First-principles data

Calculations on a two-dimensional crystal of MoSeTe with GGA-PBE (remark: doubtful) yield an E_vac − E_CBM of 4.05 eV.

With PBE+D3(BJ), we obtain for In2PAs (Pmm2) (+4.5% biaxial strain in the (001) plane, other dimensions held) a theoretical energy band gap of 0.00 eV.

Calculations on marcasite-type osmium diphosphide (+0.8% [010] uniaxial strain) with GGA-PBE yield a softest optical mode frequency at q = 0 (negative if unstable) of 151.3 cm⁻¹.

Calculations on Ga2AlN3 (P-3m1) with GGA-PBE yield a V/N of 9.3 Å³ per atom.

Calculations on trigonal ReMoSSe3 (No. 156) with LDA yield a net magnetization of 0.00 Bohr magnetons per atom.

With MS2, we obtain for trigonal TiMoC (No. 156) a N(E) within ~0.2 eV of EF of 0.489 states/eV per atom and an average Fermi velocity of 1.989 10⁵ m/s.

With GGA-PBE, we obtain for orthorhombic In3AsSb2 (No. 44) a formation energy of -0.16 eV/atom.

Calculations on rhombohedral YIn2AlO6 (No. 146) with r²SCAN yield a hole effective mass (harmonic mean over directions) of 2.027 m0.

Calculations on NaCl-type yttrium monoantimonide (pressure: 4.5 GPa) with GGA-PBEsol yield an a of 5.995 Å, a crystallographic density Dx of 6.495 g/cc, an average distance from each atom to its closest neighbor of 2.997 Å, a shortest Y nearest-neighbour distance of 2.997 Å, a distance from Y to its farthest first-shell neighbor of 2.997 Å and a volume change of -5.933 %. In experiments on YSb (Fm-3m) at ambient pressure, the density is 5.97 g/cm³ (298 K). In experiments on YSb (NaCl type, Fm-3m) at ambient pressure, a = 6.165 Å.

Calculations on tetragonal La2PdSiO6 (No. 123) with SevenNet-0 (machine-learned potential) yield a V/N of 12.3 Å³ per atom.

With revPBE, we obtain for monoclinic YSc4In3N8 (No. 6) a hole effective mass (harmonic mean over directions) of 0.571 m0.

Calculations on cubic SrPbTi2O6 (No. 225) with SevenNet-l3i5 (machine-learned potential) yield a longitudinal sound velocity vl (polycrystalline) of 6.678 km/s, a polycrystalline transverse sound velocity of 3.776 km/s and an elastic-constant Debye temperature TD of 540.5 K.